Computed values

r2SCAN+rVV10 run on hydroxylated α-cristobalite SiO2(101) (single silanols, 4.9 OH/nm²), reaction Y-O-H* + Sn(NMe2)4 → Y-O-Sn(NMe2)3* + HNMe2 (next cycle's ligand exchange; following O-H* + YCp3 → O-Y(C5H5)2* + CpH and then O-Y(C5H5)2* + H2O → O-Y(C5H5)(OH)* + CpH and then O-Y(C5H5)(OH)* + H2O → O-Y(OH)2* + CpH; the grafted Y is bonded to three O and one OH of the surface), 1.63 nm² cell (remark: a surface group had already gained or lost an atom, unlike in the equation; the starting fragment isn't quite the equation's) finished: zero-point energy correction to the activation barrier from the adsorbed state = -0.09 eV, zero-point energy of the transition state relative to that of the isolated reactants = -0.04 eV, ΔZPE of adsorption prior to reaction = 0.05 eV, zero-point energy correction to the reaction energy (separated reactants to separated products) = 0.08 eV
r2SCAN+rVV10 run on β-Si3N4(0001) with 6.0 Si-H and 6.0 NH per 100 Å², etch step (*N)2(*NH)SiH + HF(g) → (*N)2(*NH)SiF + H2(g) (HF replacing H), 1.50 nm² cell finished: ZPE correction to the activation energy from the adsorbed state = -0.08 eV, ZPE(TS) − ZPE(separated reactants) = 0.00 eV, zero-point vibrational energy (ZPVE) correction to the pre-reaction adsorption energy = 0.08 eV, zero-point energy correction to the reaction energy from separated reactants to separated products = -0.14 eV